First-principles data

RPBE ΔSCF on r2SCAN+rVV10 geometries run on pristine Rh(111), surface Rh atom (bonded to 9 Rh, and to Al of the adsorbate; level with the adsorbate-free surface's top heavy atom) beside intact adsorbed AlMeCl2, coverage 1.01 per nm² (remark: its lab check passed, but had no case like this) finished: E_B(Rh 3d5/2) (E_F = 0, calibrated to one experimental line) = 306.80 eV, Rh 3d5/2 binding energy shift relative to the substrate peak = -0.42 eV